Simulation summary

r2SCAN+rVV10 run on Mg5 S1 Te4 (I-4m2, #119) finished: net magnetic moment = 0.00 μB/atom
DFT-r2SCAN run on (10-10)-oriented B1 Re3 Si2 Zr3 surface (P-62m, #189) finished: work function = 4.08 eV
r2SCAN+U run on Co3 Cu1 O4 (Cmcm, #63) finished: formation energy = -1.11 eV/atom
DFT-PBEsol run on Co5 Mg6 Zn1 (Imma, #74) finished: density = 4.66 g/cm³, energy above competing phases = 22 meV/atom, states at Fermi level = 0.92 per eV per atom